First-principles data

orthorhombic Hf0.5Zr0.5O2 capacitor with TiN(111) electrodes and an excess of 5.6 oxygen atoms per nm², added Si atom (bonded to 4 O at 1.62 to 1.66 Å; 3.2 Å into the orthorhombic Hf0.5Zr0.5O2 from the electrode's outer plane that the polarization points away from) at Si on Zr's site (3.2 Å into the orthorhombic Hf0.5Zr0.5O2 from the electrode's outer plane that the polarization points away from) in a stack by r2SCAN ΔSCF (remark: atoms' shifts narrowly missed their lab check; one small model of the interface; the oxide has a head-to-head domain wall; the oxide's binding energies are probably too high) -> Si 2p CEBE (zero at E_F, scale calibrated to one measured line) 103.39 eV